First-principles data

Q: What does LDA give for monoclinic ordered Si0.5Ge0.5S2 (C2, no. 5) (remark: doubtful: it includes the strain energy of another functional's geometry)?
A: The energy relative to the I-4 order is 2.660 meV/atom.

Task: estimate the r²SCAN0 result for orthorhombic Ag4Cl2IBr (Ama2, no. 40) (remark: doubtful: it includes the strain energy of another functional's geometry).
Answer: energy relative to the I-4 order 6.988 meV/atom

Task: estimate the SCAN result for orthorhombic MgBeSnPbP4 (Aem2, no. 39) (remark: doubtful: it includes the strain energy of another functional's geometry).
Answer: energy relative to the I-4 order 22.06 meV/atom

Q: What does r²SCAN0 give for orthorhombic Cd2SnSiAs4 (Ama2, no. 40) (remark: doubtful: it includes the strain energy of another functional's geometry)?
A: The energy relative to the I-4 order is 46.16 meV/atom.

Task: estimate the HSE06 result for orthorhombic LiGaSnSe4 (Ama2, no. 40).
Answer: energy relative to the I-4 order 70.25 meV/atom

Task: estimate the r2SCAN result for orthorhombic Hg2GeSiAs4 (Aem2, no. 39) (remark: doubtful: it includes the strain energy of another functional's geometry).
Answer: energy relative to the I-4 order 46.13 meV/atom

Task: estimate the PBEsol result for orthorhombic Hg2SnSiAs4 (Aem2, no. 39).
Answer: energy relative to the I-4 order 40.38 meV/atom

Task: estimate the LDA result for CsRb2ReO4 (P-421m).
Answer: energy relative to the I-4 order -2.242 meV/atom

Q: What does r2SCAN give for Ag2ZnCl4 (Aem2) (remark: doubtful: it includes the strain energy of another functional's geometry)?
A: The energy relative to the I-4 order is 31.98 meV/atom.

Task: estimate the N12 result for monoclinic AgCuHgGeTe4 (C2, no. 5) (C2 configuration) (remark: doubtful: it includes the strain energy of another functional's geometry).
Answer: energy relative to the I-4 order 65.12 meV/atom

Task: estimate the PBEsol result for orthorhombic MgY2Se4 (Fmm2, no. 42) (remark: doubtful: a label or description may not fit the structure that was computed).
Answer: energy relative to the I-4 order -199.6 meV/atom

Task: estimate the r2SCAN result for orthorhombic CdSnZn2Te4 (Aem2, no. 39) (remark: doubtful: it includes the strain energy of another functional's geometry).
Answer: energy relative to the I-4 order 3.099 meV/atom

Task: estimate the HSE06 result for orthorhombic CuAgGa2Se4 (Fmm2, no. 42) (remark: doubtful: it includes the strain energy of another functional's geometry).
Answer: energy relative to the I-4 order 22.54 meV/atom

Task: estimate the PBEsol result for orthorhombic LiCuAlGaSe4 (Aem2, no. 39).
Answer: energy relative to the I-4 order -0.696 meV/atom

Q: What does LDA give for orthorhombic BeCu2SnSe4 (Aem2, no. 39) (remark: doubtful: it includes the strain energy of another functional's geometry)?
A: The energy relative to the I-4 order is 67.56 meV/atom.

Q: What does HSE06 give for orthorhombic ZnGa2Po4 (Aem2, no. 39) (remark: doubtful: it includes the strain energy of another functional's geometry)?
A: The energy relative to the I-4 order is 7.380 meV/atom.

Task: estimate the PBEsol result for orthorhombic Hg2MgZnSe4 (Ama2, no. 40).
Answer: energy relative to the I-4 order -0.357 meV/atom

Task: estimate the HSE06 result for orthorhombic AgZnCdTlS4 (Ama2, no. 40).
Answer: energy relative to the I-4 order 11.51 meV/atom

Q: What does r²SCAN-L give for orthorhombic BiGa2AlN4 (Fmm2, no. 42) (remark: doubtful: it includes the strain energy of another functional's geometry)?
A: The energy relative to the I-4 order is -7.055 meV/atom.

Q: What does PBEsol give for orthorhombic AgAuGa2Se4 (Fmm2, no. 42)?
A: The energy relative to the I-4 order is 29.00 meV/atom.

Task: estimate the HSE06 result for orthorhombic CuHg2GaSe4 (Ama2, no. 40) (remark: doubtful: it includes the strain energy of another functional's geometry).
Answer: energy relative to the I-4 order 7.278 meV/atom

Q: What does PBEsol+D3(BJ) give for orthorhombic CdHgZn2S4 (Fmm2, no. 42) (remark: doubtful: it includes the strain energy of another functional's geometry)?
A: The energy relative to the I-4 order is 12.69 meV/atom.

Task: estimate the PBEsol+D3(BJ) result for monoclinic BeZnSi2As4 (C2, no. 5) (remark: doubtful: it includes the strain energy of another functional's geometry).
Answer: energy relative to the I-4 order 0.772 meV/atom

Q: What does MS-PBEl give for orthorhombic BeAg2GeSe4 (Aem2, no. 39) (remark: doubtful: it includes the strain energy of another functional's geometry)?
A: The energy relative to the I-4 order is 74.96 meV/atom.